First-principles data

RbKCuBr₄ (space group No. 11)
functional: r2SCAN+U+rVV10
mean combined spin moment of each Cu atom and the polarization it induces: 1 μB

CaZr$_2$F$_{11}$ (space group No. 72)
functional: r2SCAN
net magnetic moment μ: 0.1 Bohr magnetons per atom

La5Ir2AuIn2 (space group P4/mbm)
functional: r2SCAN
spectral width of the indefinite-permittivity range: 0.00 eV
average interband contribution to Im(ε) in the 800–2500 nm range: 43

AmGeF$_7$ (space group No. 4)
functional: r2SCAN
μ_Am: 5.38 μB

Au6Sn2Bi (space group C2/c)
functional: r2SCAN
electric field gradient (EFG) V$_{zz}$ at tin nuclei: 6.45 ×10²¹ V/m²
quadrupole asymmetry parameter for tin: 0.17
electric field gradient (EFG) V$_{zz}$ at bismuth nuclei: 27.5 ×10²¹ V/m²
quadrupole asymmetry parameter for bismuth: 0.82
unsigned quadrupole coupling constant (QCC) of Bi: 280 MHz
frequency of the uppermost Bi NQR line: 44.0 MHz

CaCu4Si3 (space group P4/mmm)
functional: r2SCAN
nearest-neighbour Si–Si distance: 2.34 Å
d$_{NN}$(Cu–Si): 2.38 Å
d$_{NN}$(Ca–Si): 3.07 Å

MgAl2(PO4)3 (space group Cc)
functional: r2SCAN
electric field gradient (EFG) V$_{zz}$ at magnesium nuclei: 1.46 ×10²¹ V/m²
quadrupole asymmetry parameter for magnesium: 0.74
unsigned quadrupole coupling constant (QCC) of Mg: 7.00 MHz
frequency of the uppermost Mg NQR line: 1.93 MHz

Np₂K₃RbSe₆ (space group C2/m, No. 12)
functional: r2SCAN+rVV10 shifted to the HSE06 gap
long-wavelength refractive index: 2.27
electronic dielectric constant: 5.17
refractive index at 589 nm: 2.60
long-wavelength refractive-index anisotropy: 0.244
refractive-index anisotropy at 589 nm: 0.494
photon energy at which the direct absorption coefficient reaches 1 μm⁻¹: 1.88 eV

Sc4Pt3Sn (space group R-3m)
functional: r2SCAN
DOS at E$_F$: 0.58 per eV per atom

Y$_2$Au$_2$Si$_3$ (space group No. 63)
functional: r2SCAN
wavelength at the reflectance minimum: 410 nm
reflectance at the dip: 48 %

C$_{10}$H$_{14}$Cl$_2$N$_{10}$O (space group No. 13)
functional: r2SCAN+rVV10
a-axis hole mass m$_h$,a: 3.4 m_0
m$_h$* (∥ b): 4.4 m_0

YPd$_2$Pt (space group No. 123)
functional: r2SCAN
spectral reflectance R(λ) at 450 nm: 60 %
spectral reflectance R(λ) at 550 nm: 54 %
spectral reflectance R(λ) at 633 nm: 48 %
spectral reflectance R(λ) at 650 nm: 47 %

V(SO$_4$)$_2$Cl (space group No. 12)
functional: r2SCAN+rVV10
conduction-band mass along the layers: 1.9 m_0
conduction-band density-of-states effective mass: 5.6 m_0
effective density of states at the conduction band edge at 300 K: 3.3e+20 cm^-3
CB1–CB2 separation within the CBM spin channel: 0.00 eV
E$_{CBM}$(opposite spin) − E$_{CBM}$: 0.62 eV
effective hole mass: 7.0 m_0

NbCrSi$_4$ (space group No. 12)
functional: r2SCAN
worst-axis resistivity scaling figure of merit ρ$_0$ × λ: 30.2 ×10⁻¹⁶ Ω m²

Pd3PtAl3Ge (space group R3)
functional: r2SCAN
interband part of Im ε(ω) at a photon energy of 3 eV: 15
interband part of Im ε(ω) at a photon energy of 5 eV: 7.0

Cs$_2$TaI$_4$Br$_2$ (space group No. 12)
functional: r2SCAN+rVV10
average QTAIM charge of Cs: 0.83 e
average QTAIM charge of Ta: 1.86 e
average QTAIM charge of I: -0.58 e
average QTAIM charge of Br: -0.60 e